When the gas-phase dissociative ionization e⁻ + SiH2(nBu) → SiH2⁺ + nBu + 2 e⁻ is calculated with B2GP-PLYP-D3(BJ)//ωB97X-D3(BJ) (remark: not checked against measurements), the 0 K thermochemical limit for the reaction is 11.54 eV. When LaIrGe3 (lanthanum iridium germanide) (space group I4mm, no. 107) (r2SCAN structure) is calculated with r2SCAN+SOC + Boltzmann transport with a constant relaxation time (remark: the same calculation in r2SCAN missed its lab check on Hall coefficients for a constant mean free path), the 295 K ordinary Hall coeff. (low field, B along a, − for electrons, + for holes) is 1.73 ×10⁻¹⁰ m³/C, the ordinary weak-field Hall coefficient at 295 K with the field along the c axis (negative for electron-like carriers) is 3.44 ×10⁻¹⁰ m³/C and the ordinary RH at 295 K (low-field limit, directional average, negative if electron-like) is 2.30 ×10⁻¹⁰ m³/C. When the reaction AlH(N(CH3)2)2* → AlH(N(CH3)2)* + N(CH3)2* on Al/Sc-terminated Al3Sc(111) is calculated with harmonic transition-state theory on rev-vdW-DF2 (remark: this method missed its lab check on barriers), the log10 k_fwd (s⁻¹) at 200 °C is 6.1, the log10 k_fwd (s⁻¹) at 300 °C is 7.3, the log10 k_fwd (s⁻¹) at 400 °C is 8.2, the log10 of the site-normalized backward rate constant in s⁻¹ at unit coverages, 300 °C is 8.7 and the log10 of the fraction of gas-phase collisions with the surface that lead to reaction at 300 °C is 0.0. When a magnesium dopant on a silicon site (Mg_Si) in beta-Si3N4 (space group P63/m, no. 176) (in its lowest form at each charge) is calculated with DD-r2SCAN (remark: not checked against measurements), the lowest principal elastic dipole moment at charge -2 and EF = Ev (positive sign: defect expands the lattice) is 11.8 eV, the intermediate principal component of the defect elastic dipole in charge state -2, Fermi energy at the valence-band maximum, positive for a defect that expands the host is 18.2 eV and the highest principal component of the elastic dipole tensor, P_max (charge state -2, Fermi level at the valence band maximum, positive for expansion of the host) is 20.4 eV.